Within PBEsol, V4GaSi (P4/mmm) is found to have a formation energy of -0.36 eV/atom. Within MS-PBEl, triclinic C4H4Cl2 (P-1, no. 2) is found to have an electron effective mass of 1.47 mₑ. Within MS-PBEl, tetragonal ordered W1.5Mo1.5Ni (P4mm, no. 99) ([001], [110] shear strain component = +3%) is found to have a near-Fermi-level density of states (DOS, window half-width ≈ 0.2 eV) of 0.799 states/eV per atom. Within r2SCAN, Cd2Zn5S7 (R3m) is found to have a hole conductivity effective mass (directional harmonic mean) of 0.615 mₑ. Within HSE06, rhombohedral Cd5Hg2Te7 (R3m, no. 160) is found to have a computed smallest direct gap of 0.880 eV. Within HSE06, wurtzite-stannite Cu2CdGeS4 (Pmn21, no. 31) (under uniaxial strain of +1.6% in the [001] direction, other dimensions fixed) is found to have a computed band gap of 1.72 eV. Experiment gives unstrained Cu2CdGeS4 (wurtz-stannite, Pmn21) a band gap of 2.0 eV (300 K, average or recommended value). Within PET-OMat-S (machine-learned potential), Co3Pt (P-6m2) is found to have an atomic volume of 12.4 Å³ per atom. orthorhombic Hg2Zn3S2Se3 (Imm2, no. 44) was studied in WC, where its atomic volume equals 23.9 Å³ per atom. rhombohedral BiInTe3 (R3m, no. 160) was studied in r2SCAN, where its formation energy equals -0.02 eV/atom. Within SG4, hexagonal CdAl2B6 (P6/mmm, no. 191) is found to have a bulk elastic modulus of 186 GPa. Within SevenNet-l3i5 (machine-learned potential), tetragonal VNi2Si3 (P-4m2, no. 115) is found to have an atomic volume of 13.3 Å³ per atom. Within PET-MAD-S 1.6 (machine-learned potential), tetragonal Ti3Ru2Cu (P4/mmm, no. 123) (+0.8% [001] uniaxial strain) is found to have a strain energy of 0.359 meV per atom and a uniaxial stress σ (positive in tension) of 1.035 GPa.